DFT results

(010)-oriented LTO La₂NiO₄ surface, O-terminated, with La beneath, from the bulk band edges by HSE06 -> ionization potential 4.0 eV
orthorhombic Rb₂AgNbS₄ (#70), Fe_Nb, at the chemical potential limit most favorable to the defect by r²SCAN+rVV10 with HSE06 band edges -> formation energy with Fermi level at valence band top (charge +1) 0.76 eV, formation energy with Fermi level at valence band top (charge 0) 1.18 eV, formation energy with Fermi level at valence band top (charge -1) 2.68 eV, formation energy with Fermi level at valence band top (charge -2) 5.11 eV
(0001)-oriented hexagonal GdZnGa surface (#194), ZnGa-terminated, with Gd beneath by r2SCAN -> work function 4.4 eV
FeAs4 (C2221), Si on As's site, site 8c at 0.22 0.48 0.7, in the growth that favours it most by r²SCAN with HSE06 band edges -> formation energy with Fermi level in mid gap 0.35 eV
defect chalcopyrite zinc gallium telluride (#82), Nd_Zn, at the chemical potential limit most favorable to the defect by r²SCAN+rVV10 with HSE06 band edges -> formation energy with Fermi level at valence band top (charge +1) 1.14 eV, formation energy with Fermi level at valence band top (charge 0) 2.56 eV, formation energy with Fermi level at valence band top (charge -1) 4.35 eV, formation energy with Fermi level at valence band top (charge -2) 6.45 eV
skutterudite Co₂Ge₃Te₃ (#148), Sb_Te, crystallographic site 18f, atomic coordinates (0.05, 0.6, 0.6) by r²SCAN with HSE06 band edges (remark: further charges may be stable) -> transition level above valence band (+1/-1) 0.01 eV, transition level below conduction band (+1/-1) 1.09 eV
zincblende zinc telluride (#216), diffusion of the Si_Zn-V_Zn complex, q=0 by HSE06 -> migration barrier (in all three dimensions) 2.07 eV, top of the highest hop in which the guest moves 2.07 eV
(100)-oriented Heusler Pd₂ZrAl surface (#225), terminated by 2 Pd, with ZrAl beneath by r2SCAN -> work function 4.5 eV
zincblende zinc selenide, chlorine diffusing interstitially, q=-1 by RPA+ on r²SCAN's orbitals (remark: this method missed its lab check) -> migration barrier (in all three dimensions) 0.87 eV
wurtzite gallium arsenide, Gaᵢ by HSE06 (remark: further charges may be stable) -> transition level above valence band (+1/0) 1.34 eV, transition level below conduction band (+1/0) 0.00 eV
(101)-oriented orthorhombic Ca₂Pt₂Ag surface (#71), terminated by a half layer of Ag, with Ca beneath by r2SCAN -> tensile surface stress averaged over directions 1.5 N/m
pyrite-type SiN₂, C_N by r²SCAN with HSE06 band edges (remark: further charges may be stable) -> emission width at 300 K (electron capture at charge 0) 0.62 eV
triclinic Ag₆BiF₁₂ (#2) by r2SCAN -> formation energy -1.5 eV per atom
Zn2Si2SbAs3 (C2), O on Sb's site by r²SCAN with HSE06 band edges -> transition level above valence band (+1/-1) 0.89 eV, transition level below conduction band (+1/-1) 0.49 eV
(011̄2)-oriented ilmenite-type magnesium titanate surface, O-terminated, with O and MgTi beneath by r2SCAN -> filled surface states above valence top 0.45 eV, tensile surface stress averaged over directions -0.2 N/m
zincblende cadmium telluride, Ga_Cd-Ga_Cd complex by r2SCAN -> metastable transition level above valence band (+2/+1) 1.01 eV, metastable transition level above valence band (+1/0) 1.11 eV
ReSeS (P-1) by r²SCAN+rVV10 -> nearest neighbours (Re–S) 2.30 Å, nearest neighbours (Re–Se) 2.49 Å
tetragonal ordered Al₂CSe₀.₅S₀.₅ (#82), V_Se, at the chemical potential limit most favorable to the defect by r²SCAN with HSE06 band edges (remark: further charges may be stable) -> formation energy with Fermi level at valence band top (charge +2) -0.53 eV, formation energy with Fermi level at valence band top (charge +1) 0.79 eV, formation energy with Fermi level at valence band top (charge 0) 2.37 eV
4H-silicon carbide, Ruᵢ by HSE06 -> transition level above valence band (+2/+1) 2.13 eV, transition level below conduction band (+2/+1) 1.01 eV, transition level above valence band (-1/-2) 2.47 eV, transition level below conduction band (-1/-2) 0.67 eV
tetragonal Na₂Li(NH₂)₃ (#84), Naᵢ by HSE06 -> transition level above valence band (+1/0) 3.96 eV, transition level below conduction band (+1/0) 0.03 eV
(001)-oriented orthorhombic MnSnSb₂O₈ surface (#65), terminated by a half layer of MnO₂, with SbO₂ beneath by r2SCAN -> surface energy 1.6 J/m²
monoclinic Ca₄SiN₄ (#14), Nᵢ by HSE06 -> transition level above valence band (+2/+1) 0.16 eV, transition level below conduction band (+2/+1) 2.30 eV, transition level above valence band (+1/0) 1.07 eV, transition level below conduction band (+1/0) 1.39 eV, transition level above valence band (0/-1) 1.52 eV, transition level below conduction band (0/-1) 0.95 eV
La3BiO3 (C2/m), (10-2) surface, ending in 2 O over O, from the bulk band edges by HSE06 -> electron affinity 2.0 eV
(0001)-oriented hexagonal Sc₃Ru₃As₂P surface (#189), Sc₃P-terminated, with Ru₃As₂ beneath by r2SCAN -> work function 3.9 eV